Pd14InTe (P4/mmm) by r2SCAN -> elastic shear modulus 41 GPa, modulus of elasticity 113 GPa
cubic Y2O3 (Ia-3) by r2SCAN -> elastic shear modulus 66 GPa, modulus of elasticity 173 GPa; vs observed: shear modulus 67 GPa, Young's modulus 174 GPa (ceramic)
Ti3Ru2Ir3Si2O20 (Cmm2) by r²SCAN+U -> elastic shear modulus 125 GPa, modulus of elasticity 324 GPa
Cu4FeO6Ti (Cm, monoclinic) by r²SCAN+U -> elastic shear modulus 40 GPa, modulus of elasticity 109 GPa
Mn2O5P (C2/c, monoclinic) by r²SCAN+U -> elastic shear modulus 58 GPa, modulus of elasticity 151 GPa
HfTi2CdC2 (P63/mmc) by r2SCAN -> elastic shear modulus 88.3 GPa, modulus of elasticity 220 GPa
Mg3W7N12 (P-31m) by PBEsol -> elastic shear modulus 207 GPa, modulus of elasticity 497 GPa
AlFeRh2 (P4/mmm, tetragonal) by r2SCAN -> elastic shear modulus 102 GPa, modulus of elasticity 264 GPa